First-principles data

Compound & System & Method & Remark & Internuclear distance of the fluorine-sulfur bond [Å] & Perpendicular height above the outermost heavy atom of the adsorbate-free substrate [Å] \\
\hline
(OH + H)/Si(100)-(2×1) (one pair per dimer, all OH on one side of the row) & F atom (in F4S, which has no bond to the surface; bonded to S; one of 2 alike) of reacted SF6 (split into F4S (with no bond to the surface) and 2 × F (on Si)), coverage 0.85 per nm² & r2SCAN+rVV10 & other products may be lower & 1.56 & 2.5 \\